B on Si's site next to O on C's site in 4H-SiC (space group P63mc) (4H polytype, charge 0, spin 1/2, on the hexagonal site of C and the quasi-cubic site of Si, about Cs symmetry, nucleus: C with 4 Si at 1.88 to 1.92 Å, 4.41 Å from the atom with the most spin) was studied in DFT-HSE06, where its isotropic ¹³C hyperfine coupling constant equals 29.0 MHz, its b(¹³C) (where A∥ = a + 2b) equals 1.21 MHz, its spin-up minus spin-down electron count in the atom's Voronoi cell equals 0.016 electrons, its spin-up minus spin-down s occupation in the atom's PAW sphere equals 0.004 electrons and its p-orbital spin population in the atom's PAW sphere equals 0.007 electrons.